revPBE predicts that pseudo-hollandite TlCr5Se8 has a spin moment of Cr of 2.81 μB.
rev-vdW-DF2 gives cubic spinel CdCr2O4 a spin moment of Cr of 2.37 μB.
vdW-DF-cx gives K3Cr2P3S12 [P2_1/c] (remark: it relaxed far from the starting structure) a spin moment of Cr of 2.62 μB.
r²SCAN+D4 predicts that CrS [C2/c] has a spin moment of Cr of 3.29 μB. When CrS (C2/c) is measured, the ordered moment is 3.4 μB (monoclinic, for Cr, neutron diffraction).